## gas-phase ion-pair formation e⁻ + SiH2Et2 → SiH2Et⁻ + C2H5⁺ + e⁻
r²SCAN-D4//ωB97X-D3(BJ) results
remark: not checked against measurements
thermochemical threshold energy at 0 K: 10.51 eV

## Ru substituting for Co at the coincidence interface of Si-terminated CoSi2(111) with β-Si3N4(0001), substituting on the most compressed Co site, one solute atom per 0.49 nm², matched at 4:1 surface cells, rotated by 0°, Si3N4 strained by -1.2% and -1.2%
DFT-r2SCAN results
remark: not checked against measurements; an idealized interface, with no sites tried inside the Si3N4
segregation energy from a substitutional site in bulk CoSi2 (negative if bound): -0.67 eV

## the reaction RuO4(g) + 8 N2H4(g) → Ru(s) + 12 H2(g) + 8 N2(g) + 4 H2O(g)
RPBE//rev-vdW-DF2 results
remark: this method missed its lab check, putting depositions too far uphill
electronic reaction energy: -9.21 eV
reaction free energy with each gas at 1 bar (200 °C): -21.59 eV
reaction free energy with each gas at 1 bar (300 °C): -23.52 eV
reaction free energy with each gas at 1 bar (400 °C): -25.49 eV

## atomic F adsorbed on InP(100)-(2×2), ending in P dimers with one H each, coverage 0.72 per nm²
HSE06-D3//r²SCAN+rVV10 results
remark: not checked against measurements; a bond of the surface opens
adsorption energy (negative if bound): -3.02 eV
adsorption energy (against half a free F2 molecule): -2.24 eV

## non-polar orthorhombic (Pbcn) Hf0.5Zr0.5O2 with Bi on 12.5% of the cation sites and compensating vacancies on 3.12% of the O sites, stress-free, one quasi-random Hf14Zr14Bi4O62 cell
r²SCAN+rVV10 results
mean Bader charge of Bi: 1.98 e
mean Bader charge of Hf: 2.73 e
mean Bader charge of Zr: 2.69 e
mean Bader charge of O: -1.35 e

## vapor-phase CHF=CF splitting into neutral CHFC and F fragments, parent molecule: 1,2-difluorovinyl radical
B2GP-PLYP-D3(BJ)//ωB97X-D3(BJ) results
remark: not checked against measurements
bond dissociation energy at 0 K: 4.36 eV

## perovskite CaTiO3 with 1 Sc for Ti and 1 Nb for Ti in 8 formula units, lowest arrangement found, stress-free, space group P1, pseudocubic axes a ≤ b ≤ c
DFT-PBEsol results
remark: not checked against measurements; includes local shifts around the defects
mean polar displacement of Ti along a: 0.015 Å
mean polar displacement of Ti along b: 0.003 Å
mean polar displacement of Ti along c: 0.062 Å

## a free-standing (110) film of 10 cation layers cut from rock salt (Fm-3m) MgO, 2×2 cell, with 1 × (3 O replaced by 2 N) on each face per 50 Å² cell
r²SCAN+rVV10 results
remark: not checked against measurements
surface energy (mean of both faces, relative to the crystal and free NH3 and H2O at 0 K): 5.32 J/m²
energy relative to the bulk rock salt (Fm-3m) phase and free NH3 and H2O at 0 K: 822.6 meV per cation
energy change from the bare film (per 3 O replaced by 2 N, taking up NH3 and giving off H2O, negative if favorable): 8.084 eV
magnitude of the difference between its faces' vacuum levels: 0.01 eV
change in ionisation energy from the bare film (from the bulk band edge, mean of both faces): -0.13 eV

## ZB gallium arsenide, point defect Hf_Ga, net spin 0 μB at charge +1 and 1 μB at charge 0
HISS + one-dimensional multiphonon theory with HSE06 coupling results
remark: other routes probably dominate; such values missed their lab check badly, and real capture can be far faster
direct multiphonon capture cross-section at 300 K (electron capture at charge +1): 2.7e-21 cm²

## amorphous Si3N4 with 4.3×10¹⁴ cm⁻² NH2 and 4.3×10¹⁴ cm⁻² NH, tricarbonyl(trimethylenemethane)ruthenium adsorbed on a full inhibitor layer of 2,2,6,6-tetramethyl-3,5-heptanedione (enol) (bound by Hthd + NH2* → C11H19O2* + NH3; 1.7 per nm²), 1.16 nm² cell
rev-vdW-DF2//r²SCAN+rVV10 results
remark: not checked against measurements; one patch of a glass that a learned potential made; the slab has a lower form
molecular adsorption energy (negative if bound): -0.45 eV

## gas-phase dissociative ionization e⁻ + SiCl2(OiPr) → SiCl(OiPr) + Cl⁺ + 2 e⁻
r²SCAN-D4//ωB97X-D3(BJ) results
remark: not checked against measurements
thermochemical threshold energy at 0 K: 16.04 eV

## the reaction SiCH3* → CH3* + Si* on Si-terminated CoSi2(111) precovered with 16.1 Si per nm², 1.12 nm² cell
harmonic transition-state theory on optB88-vdW//rev-vdW-DF2 results
remark: the same calculation in rev-vdW-DF2 missed its lab check on clean surfaces' barriers
log10 of the forward rate constant in s⁻¹ (200 °C): -5.6
log10 of the forward rate constant in s⁻¹ (300 °C): -2.3
log10 of the forward rate constant in s⁻¹ (400 °C): 0.1
log10 of the backward rate constant in s⁻¹ (300 °C, per site at unit coverages): -5.1

## Mo(acac)2 + H → Mo(acac) + H(acac) (all species adsorbed on Mo(110)), Hacac: acetylacetone (enol), acac: acetylacetonate
harmonic transition-state theory on RPBE//rev-vdW-DF2 results
remark: a lower path, on which other bonds change too, may exist; only an estimate, as no saddle converged
log10 of the forward rate constant in s⁻¹ (200 °C, per site at unit coverages): -16.1
log10 of the forward rate constant in s⁻¹ (300 °C, per site at unit coverages): -11.0
log10 of the forward rate constant in s⁻¹ (400 °C, per site at unit coverages): -7.3
log10 of the backward rate constant in s⁻¹ (300 °C, per site at unit coverages): -1.6

## surface step SiH3Cl(ads) → SiH3(ads) + Cl(ads) on CsCl-structured RuSi(110) with mixed Ru/Si termination
r²SCAN+rVV10//rev-vdW-DF2 results
remark: the same calculation in rev-vdW-DF2 missed its lab check; the saddle has no imaginary mode on a rigid slab; it probably has a faster way to split
activation barrier from the adsorbed reactant: 0.87 eV
energy of the transition state relative to the gas-phase reactant: -1.03 eV

## Si0.5Ge0.5(100), with OH on each dimer's Si and H on its Ge, on alternate sides of the row, aniline adsorbed, 1.22 nm² cell
HSE06-D3(BJ)//r²SCAN+rVV10 results
remark: not checked against measurements; one random arrangement of the alloy
molecular adsorption energy (negative if bound): -0.83 eV

## InGaZnO4 (P2/m), Tc on Ga's site, Ga and Zn ordered in rows, charge +2, spin 1, about Cs symmetry, nucleus: In with 6 O at 2.13 to 2.26 Å, 3.67 Å from the atom with the most spin, mean of 2 alike
DFT-HSE06 results
net spin on the atom (in its Voronoi cell): 0.004 electrons
net s spin on the atom (in its PAW sphere): 0.001 electrons
net p spin on the atom (in its PAW sphere): 0.002 electrons
net d spin on the atom (in its PAW sphere): 0.001 electrons

## bare Al(111) following fluorine adsorption, 7.3 × 10¹⁴ cm⁻² F added, 0.83 nm² cell
r²SCAN+rVV10 results
remark: a rebuilt layer, which a real surface needn't reach; this method missed its lab check on level shifts
work function: 4.71 eV
change in work function from the unmodified surface: 0.52 eV

## orthorhombic B4CoSc (Pbam), r2SCAN structure, axes c < a < b
DFT-PBEsol results
product ρλ of resistivity and mean free path (constant mean free path, along a): 18.1 ×10⁻¹⁶ Ω m²
product ρλ of resistivity and mean free path (constant mean free path, along b): 17.8 ×10⁻¹⁶ Ω m²
product ρλ of resistivity and mean free path (constant mean free path, along c): 18.9 ×10⁻¹⁶ Ω m²
product ρλ of resistivity and mean free path (constant mean free path, from the conductivity's mean over directions): 18.2 ×10⁻¹⁶ Ω m²

## Cu2O(111) at zero adsorbate coverage, reaction Cu* + Hhfac(g) → Cu(hfac)* + H* (on O) at a top Cu atom (originally bonded to 1 O), 1.24 nm² cell
RPBE//r²SCAN+rVV10 results
remark: not checked against measurements
reaction energy of the ligand's uptake: -0.04 eV

## gas-phase fragmentation of the InHF⁻ anion to H⁻ and neutral InF
ωB97M-V//ωB97X-D3(BJ) results
remark: not checked against measurements
dissociation energy at 0 K: 1.95 eV

## orthorhombic In5Y3 (Cmcm), r2SCAN structure, axes b < a < c
HSE06 + Boltzmann transport with a constant mean free path results
remark: not checked against measurements
transverse orbital magnetoresistance Δρ/ρ (averaged over three axes, with field times mean free path at 100 T nm): 4.0 %
transverse orbital magnetoresistance Δρ/ρ (averaged over three axes, with field times mean free path at 1000 T nm): 72 %
longitudinal orbital magnetoresistance Δρ/ρ (averaged over three axes, with field times mean free path at 100 T nm): 1.7 %
longitudinal orbital magnetoresistance Δρ/ρ (averaged over three axes, with field times mean free path at 1000 T nm): 19 %

## Si(001)-(2×1) slab with the remaining surface sites passivated by hydrogen, band of the twist of GeH2 bonded to two Si (mixed with the wag of GeH2 bonded to two Si; one mode per cell) at the reacting site before the step Cl* + H* → HCl(g) (with one atom from each of two neighbouring top atoms that aren't dimerised (SiH-Cl and GeH-H); each site atom also has an outer H), 2.4 nm² cell
DFT-PBEsol results
remark: not checked against measurements
infrared intensity (per cell, field normal to the surface): 0.0 km/mol

## rutile titanium dioxide (P42/mnm), nearest-neighbor Vac_Ti–Vac_O pair, charge -1, spin 1/2, about C1 symmetry, nucleus: O with 3 Ti at 1.89 to 2.07 Å, 2.84 Å from the atom with the most spin
DFT-HSE06 results
remark: this charge is never the stable one
isotropic ¹⁷O hyperfine coupling a: -3.67 MHz
axial ¹⁷O hyperfine coupling b (A∥ = a + 2b): -3.69 MHz
quadrupole coupling eQVzz/h of ¹⁷O: 1.72 MHz
field-gradient asymmetry η: 0.82
net spin on the atom (in its Voronoi cell): 0.019 electrons
net s spin on the atom (in its PAW sphere): 0.001 electrons

## gaseous ZnEt(nPr), name: ethyl(propyl)zinc
CCSD(T)//ωB97X-D3(BJ) results
remark: not checked against measurements
adiabatic ionization energy: 8.15 eV

## 4H-SiC (P63mc), Ge on Si's site next to interstitial H, 4H polytype, charge 0, spin 1/2, on the quasi-cubic site of Si, about Cs symmetry, nucleus: Si with 4 C at 1.88 to 1.89 Å, 3.95 Å from the atom with the most spin
DFT-HSE06 results
remark: this charge is never the stable one; the isotropic part lacks core polarization
principal ²⁹Si hyperfine value (smallest in size): -21.6 MHz
principal ²⁹Si hyperfine value (middle in size): -21.8 MHz
principal ²⁹Si hyperfine value (largest in size): -32.9 MHz

## MIM structure with a monoclinic HfO2(010) dielectric and TiN(001) electrodes, O atom (bonded to 2 Hf at 1.95 to 1.97 Å with an angle of 108°; 2.7 Å from the defect's centre; 4.3 Å into the monoclinic HfO2(010) from the electrode's outer plane) at interstitial O (2.1 Å into the monoclinic HfO2(010) from the electrode's outer plane) in a stack
PBEsol ΔSCF on r²SCAN geometries results
remark: atoms' shifts narrowly missed their lab check; one small model of the interface; the stack has a lower, rebuilt form; includes a wider rearrangement of the stack; atoms move off their sites
core-level O 1s binding-energy shift (relative to the same atom without the defect): -0.70 eV
initial-state part of the O 1s shift (relative to the same atom without the defect): -0.98 eV
final-state (screening) part of the O 1s shift (relative to the same atom without the defect): 0.28 eV

## an isolated pair of neutral Ar and Sc atoms, lowest electronic state found
scalar-relativistic r²SCAN results
highest occupied orbital energy (3 Å apart): -3.45 eV
highest occupied orbital energy (3.25 Å apart): -3.53 eV
highest occupied orbital energy (3.5 Å apart): -3.58 eV

## isolated neutral Fe–Os diatomic system, lowest electronic state found, spin-unrestricted
scalar-relativistic MP2 results
remark: unlike r2SCAN's
net number of unpaired spins (1.1 Å apart): 4
net number of unpaired spins (1.2 Å apart): 4

## a-SiO2 slab with 4.1 surface OH per nm², reaction O-H* + Hf(NMe2)4 → O-Hf(NMe2)3* + HNMe2 (Hf(NMe2)4 = tetrakis(dimethylamido)hafnium) at a full inhibitor layer of dichlorodimethylsilane (bound by SiMe2Cl2 + H* → SiC2H6Cl* + HCl; 2.8 per nm²), 1.45 nm² cell
HSE06-D3(BJ)//r²SCAN+rVV10 results
remark: not checked against measurements; from a constrained structure, not a true saddle; one patch of a glass that a learned potential made; the slab has a lower form
transition-state energy (relative to the separated reactants): -0.47 eV
activation barrier (from the adsorbed state): 0.28 eV

## Mg and Hf co-doped wurtzite GaN (25% and 25% of cation sites, respectively), stress-free, one quasi-random Ga24Mg12Hf12N48 cell, single domain
DFT-PBEsol results
remark: not checked against measurements
piezoelectric constant e33: 2.47 C/m²
piezoelectric constant e31: -0.49 C/m²
piezoelectric constant e15: -0.26 C/m²
piezoelectric constant e31,f of a clamped film: -2.16 C/m²

## reaction WO2(CH3)Cl* + H* → WO2Cl* + CH4* on the W(110) surface
r²SCAN+rVV10//rev-vdW-DF2 results
remark: this method puts whole depositions too far uphill
reaction energy (each species adsorbed separately): 0.52 eV

## aluminum and tantalum co-doped ZrO2, monoclinic P21/c polymorph, 3.12% and 3.12% of cation sites respectively, stress-free, one quasi-random Zr30AlTaO64 cell
r²SCAN+rVV10 results
remark: not checked against measurements
mean optical permittivity: 4.87